First-principles data

Calculations on the V_{Sn}[0] defect (next to 4 Ge) in triclinic Ge4 Si1 Sn1 (P1, No. 1) (24-atom supercell, elemental reference states) with DFT (LDA) (remark: doubtful: it includes the strain energy of another functional's geometry) yield a formation enthalpy of 2.6 eV.

With MACE-MPA-0 (machine-learned potential), we obtain for the V_{O}[0] defect (6-fold site) in tetragonal Eu1 O6 Ta2 (P4/mmm, No. 123) (36-atom supercell, elemental reference states) a formation enthalpy of 5.4 eV.

Calculations on the Al_{Ni}[0] defect in rhombohedral Al4 Co1 Cu1 Ni2 (R-3m, No. 166) (32-atom supercell, elemental reference states) with hybrid DFT (HSE06) (remark: doubtful: it includes the strain energy of another functional's geometry) yield a formation enthalpy of 2.3 eV.

With DFT-PBEsol, we obtain for the Al_{In}[0] defect (site 1 of 2) in rhombohedral Al1 As4 In3 (R-3m, No. 166) (32-atom supercell, elemental reference states) a formation enthalpy of -0.2 eV.

With DFT-PBEsol, we obtain for the Cd_{Hg}[0] defect in tetragonal Cd1 Ge1 Hg1 Se4 (I-4, No. 82) (35-atom supercell, elemental reference states) a formation enthalpy of -0.6 eV.

Calculations on the Ti_{Pt}[0] defect in cubic Al1 Pt1 Tc1 Ti1 (F-43m, No. 216) (32-atom supercell, elemental reference states) with DFT-PBEsol yield a formation enthalpy of 2.0 eV.

Calculations on the V_{Nb}[0] defect in cubic Nb1 Rh7 (Fm-3m, No. 225) (in the niobium-rich limit, using a cell of 32 atoms) with DFT-PBEsol yield a formation enthalpy of 3.0 eV.

Calculations on the H_{i}[0] defect in trigonal Rh1 Sb2 Zr6 (P31m, No. 157) (27-atom supercell, elemental reference states) with r2SCAN+SOC (remark: doubtful: it includes the strain energy of another functional's geometry) yield a formation enthalpy of -0.6 eV.

With rev-vdW-DF2, we obtain for the V_{Mg}[0] defect in Mg2Ni3Si Laves phase (24-atom supercell, elemental reference states) (remark: doubtful: it includes the strain energy of another functional's geometry) a formation enthalpy of 2.0 eV.

With hybrid DFT (HSE06), we obtain for the V_{Ba}[0] defect (site 1 of 2) in triclinic Ba1 N3 W1 (P1, No. 1) (30-atom supercell, elemental reference states) (remark: doubtful: it includes the strain energy of another functional's geometry) a formation enthalpy of 5.2 eV.

Calculations on a neutral H vacancy (site 1 of 2) in RbSiH3 (P21/m) (30-atom cell, from the pure elements) with DFT-PBEsol yield a formation enthalpy of 1.2 eV.

Calculations on the V_{La}[0] defect (next to 2 Pt, 1 Rh and 3 Te) in monoclinic La4 Pt1 Rh1 Te2 (P2/m, No. 10) (32-atom supercell, elemental reference states) with DFT (r2SCAN) yield a formation enthalpy of 3.6 eV.

With PET-OMAD-S+D3(BJ) (machine-learned potential), we obtain for the Cd_{Zn}[0] defect (site 1 of 2) in monoclinic Cd2 S2 Se1 Zn1 (Cm, No. 8) (24-atom supercell, elemental reference states) a formation enthalpy of 0.3 eV.

With PET-OMat-S (machine-learned potential), we obtain for the As_{In}[0] defect (site 1 of 3) in trigonal As1 In6 N5 (P31m, No. 157) (36-atom supercell, elemental reference states) a formation enthalpy of 1.9 eV.

With vdW-DF3-opt2, we obtain for a neutral Sb vacancy (4-fold site) in LaCuPdSb2 (P4/nmm) (40-atom cell, from the pure elements) (remark: doubtful: it includes the strain energy of another functional's geometry) a formation enthalpy of 0.7 eV.

With PET-MAD-S 1.6 (machine-learned potential), we obtain for a neutral Cu interstitial in ScIn2S4 (Imma) (28-atom cell, from the pure elements) a formation enthalpy of 0.1 eV.